Simulation summary

amorphous Al2O3 with 7.2 OH per nm², reaction [CH3S]* + MoCl5 → Cl* + [CH3S]MoCl4 at a full inhibitor layer of methanethiol (bound by MeSH + OH* → CH3S* + H2O; 4.5 per nm²), less one molecule per cell,, 1.11 nm² cell
functional: r2SCAN+rVV10
remark: an unconfirmed saddle; one patch of a glass that a learned potential made; the slab has a lower form
transition-state Bader charge of the reacting Al atom: 2.57 e
transition-state Bader charge of the reacting S atom: -0.44 e
transition-state Bader charge of the reacting Mo atom: 2.01 e
transition-state Bader charge of the reacting Cl atom: -0.65 e